DFT results

Task: estimate the r2SCAN result for diffusion of the interstitial N along the coincidence interface of RuAl(110) with N-terminated TiN(111) (matched at 13:21 surface cells, rotated by 11.3°, TiN strained by 1.7% and -1.2%) (remark: this method missed its lab check; an idealized interface).
Answer: defect segregation energy with respect to bulk RuAl (negative = bound) -0.19 eV